DFT results

| Formula | Space group | System | Theory | Remark | Result |
|---|---|---|---|---|---|
| rock-salt MgO | - | P on the O site (PO), net spin 2 μB at charge +1 and 1 μB at charge 0 | r2SCAN + one-dimensional multiphonon theory with HSE06 coupling | the carrier changes its orbital on the way; from an extrapolated curve; such values missed their lab check badly, and real capture can be far faster | direct multiphonon hole capture cross-section at 300 K, charge state 0 4e-17 cm² |
| diamond cubic Si | Fd-3m | Mg on Si's site, net spin 3 μB at charge +1 and 2 μB at charge 0 | HSE06 + one-dimensional multiphonon theory | the spin is unsure; from an extrapolated curve; such values missed their lab check badly, and real capture can be far faster | direct multiphonon hole capture cross-section at 300 K, charge state 0 2.6e-14 cm²; direct multiphonon hole capture cross-section at 150 K, charge state 0 3.6e-14 cm²; direct multiphonon hole capture cross-section at 450 K, charge state 0 2e-14 cm²; direct multiphonon hole capture coefficient at 300 K for the defect in charge state 0 4e-07 cm³/s; thermal activation energy of σp near 300 K, hole capture by the defect in charge state 0 -0.01 eV |
| monoclinic HfO2 | - | Hf vacancy defect (VHf), net spin 0 μB at charge -2 and 1 μB at charge -3, in a metastable form at charge -2 | HSE06 + one-dimensional multiphonon theory | one charge is never the lowest (negative U); the carrier changes its orbital on the way; one vibration describes it poorly; from an extrapolated curve; such values missed their lab check badly, and real capture can be far faster | direct MPE electron capture cross section at 300 K (initial charge -2) 1e-18 cm²; direct MPE electron capture cross section at 150 K (initial charge -2) 6e-20 cm²; direct MPE electron capture cross section at 450 K (initial charge -2) 3.7e-18 cm²; electron trapping coefficient at 300 K via direct multiphonon emission, trap charge state -2 prior to capture 9.5e-12 cm³/s; thermal activation energy of σn near 300 K, electron capture at q = -2 0.09 eV |
| beta-Si3N4 | No. 176 | Ge–vacancy complex (GeSi–VN), on the N site with 3 Si neighbours at a mean 1.73 Å, net spin 1 μB at charge 0 and 0 μB at charge -1, in a metastable form at charge -1 | HISS + one-dimensional multiphonon theory with HSE06 coupling | depends on where the coupling is taken; such values missed their lab check badly, and real capture can be far faster | direct MPE electron capture cross section at 300 K (initial charge 0) 5.9e-22 cm² |